crystal & symmetry & theory & remark & formation energy [eV per atom] \\
\hline
GaInPSb & R3m & DFT-PBEsol & doubtful & -0.08 \\
Ge$_2$PdTi & Pmn2$_1$ & DFT-PBEsol & - & -0.45 \\